First-principles data

Within DFT (PBE), orthorhombic Ga<sub>3</sub>PAs<sub>2</sub> (100) in Imm2 (film 6.0 angstroms in thickness) is found to have a specific surface energy of 0.66 J/m2.

PdCoO<sub>2</sub> delafossite (11-20) (film 4.2 angstroms in thickness) was studied in DFT (r2SCAN) (remark: doubtful: it includes the strain energy of another functional's geometry), where its specific surface energy equals 1.94 J/m2.

Within DFT (LDA), zinc-blende InSb (110) in F-43m (film 7.0 angstroms in thickness) (remark: doubtful: it includes the strain energy of another functional's geometry) is found to have a specific surface energy of 0.57 J/m2.

Within DFT (PBEsol), the (100) surface of PtNiSi2 in Pmn21 (5.2 Å film) is found to have a specific surface energy of 1.85 J/m2.

orthorhombic NaHg (001) in Cmcm (film 10.7 angstroms in thickness) was studied in DFT (PBE), where its specific surface energy equals 0.24 J/m2.

Within PET-MAD-S 1.6 (machine-learned potential), WC-type TaN (11-20) (film 7.3 angstroms in thickness) is found to have a specific surface energy of 3.34 J/m2.

Within DFT (PBEsol), tetragonal CuBiOTe (100) in P4/nmm (film 6.0 angstroms in thickness) is found to have a specific surface energy of 0.49 J/m2.

hexagonal AuZn (10-10) in P6<sub>3</sub>/mmc (film 3.4 angstroms in thickness) was studied in RPBE (remark: doubtful: it includes the strain energy of another functional's geometry), where its specific surface energy equals 0.48 J/m2.

The (001) surface of Ti in Fm-3m (8.2 Å film) was studied in PW91 (remark: doubtful: it includes the strain energy of another functional's geometry), where its specific surface energy equals 1.59 J/m2. Measurements on Ti (P63/mmc) find a mean surface energy of 1.7 J/m².

marcasite FeTe<sub>2</sub> (001) (film 9.6 angstroms in thickness) was studied in SevenNet-0 (machine-learned potential), where its specific surface energy equals 0.86 J/m2.

Within DFT (PBE), monoclinic HfTiO<sub>4</sub> (100) in C2/m (film 10.1 angstroms in thickness) (remark: doubtful: it includes the strain energy of another functional's geometry) is found to have a specific surface energy of 0.90 J/m2.

trigonal RhCo<sub>2</sub> (10-10) in P-3m1 (film 9.0 angstroms in thickness) was studied in DFT (PBE), where its specific surface energy equals 2.23 J/m2.

tetragonal LiBi (110) in P4/mmm (film 7.1 angstroms in thickness) was studied in DFT (PBEsol), where its specific surface energy equals 0.49 J/m2.

rhombohedral ScGaN<sub>2</sub> (10-10) in R-3m (film 4.5 angstroms in thickness) was studied in DFT (LDA) (remark: doubtful: it includes the strain energy of another functional's geometry), where its specific surface energy equals 2.62 J/m2.

Within SevenNet-0 (machine-learned potential), orthorhombic CaBi<sub>2</sub> (001) in Cmcm (film 9.1 angstroms in thickness) is found to have a specific surface energy of 0.31 J/m2.

Within DFT (PBEsol), wurtzite AlAs (10-10) in P6<sub>3</sub>mc (film 10.4 angstroms in thickness) is found to have a specific surface energy of 0.71 J/m2.

Within DFT (PBE), orthorhombic TaW (010) in Cmmm (film 13.9 angstroms in thickness) is found to have a specific surface energy of 2.73 J/m2.

Within DFT (PBEsol), the (100) surface of HfO2 in P42/nmc (7.1 Å film) is found to have a specific surface energy of 1.21 J/m2.

Within DFT (PBE), orthorhombic MgCoO<sub>2</sub> (100) in Pmn2<sub>1</sub> (film 4.9 angstroms in thickness) (remark: not the ground state) is found to have a specific surface energy of 0.90 J/m2.

Within DFT (PBEsol), orthorhombic Ru<sub>2</sub>PAs (010) in Pmc2<sub>1</sub> (film 12.9 angstroms in thickness) (remark: doubtful: it includes the strain energy of another functional's geometry) is found to have a specific surface energy of 2.32 J/m2.

The (110) surface of NaI in Fm-3m (4.5 Å film) was studied in DFT (PBEsol), where its specific surface energy equals 0.19 J/m2.

The (11-20) surface of PtCoO2 in R-3m (4.2 Å film) was studied in DFT (PBEsol), where its specific surface energy equals 1.91 J/m2.

The (100) surface of Pd2GeSi in Pmn21 (3.4 Å film) was studied in DFT (r2SCAN) (remark: doubtful: it includes the strain energy of another functional's geometry), where its specific surface energy equals 1.18 J/m2.

Within DFT (PBEsol), the (100) surface of orthorhombic PtSi in Pnma (11.1 Å film) is found to have a specific surface energy of 1.74 J/m2.

Within PET-MAD-S 1.6 (machine-learned potential), tetragonal MgF<sub>2</sub> (001) (film 7.6 angstroms in thickness) is found to have a specific surface energy of 1.21 J/m2.

Within PET-OMat-S (machine-learned potential), trigonal CoAgCu<sub>2</sub>Al<sub>6</sub> (11-20) in P3m1 (film 6.2 angstroms in thickness) is found to have a specific surface energy of 1.16 J/m2.

rhombohedral Gd<sub>2</sub>O<sub>3</sub> (0001) in R-3c (film 7.5 angstroms in thickness) was studied in PET-OMat-S (machine-learned potential), where its specific surface energy equals 1.15 J/m2.

Within MACE-MPA-0 (machine-learned potential), monoclinic Cu<sub>3</sub>Al<sub>4</sub> (100) in C2/m (film 4.3 angstroms in thickness) is found to have a specific surface energy of 1.00 J/m2.

B19 MoIr (110) in Pmma (film 10.6 angstroms in thickness) was studied in DFT (PBEsol) (remark: doubtful: it includes the strain energy of another functional's geometry), where its specific surface energy equals 3.52 J/m2.

hexagonal La<sub>2</sub>O<sub>2</sub>S (10-11) in P-3m1 (film 6.2 angstroms in thickness) was studied in DFT (LDA) (remark: doubtful: it includes the strain energy of another functional's geometry), where its specific surface energy equals 0.74 J/m2.

Within DFT (PBE), hexagonal ZrN (10-10) in P6<sub>3</sub>/mmc (film 5.5 angstroms in thickness) (remark: doubtful: it includes the strain energy of another functional's geometry) is found to have a specific surface energy of 1.43 J/m2.

The (100) surface of Cr2PAs in Pmn21 (9.3 Å film) was studied in PET-OMat-S (machine-learned potential), where its specific surface energy equals 1.65 J/m2.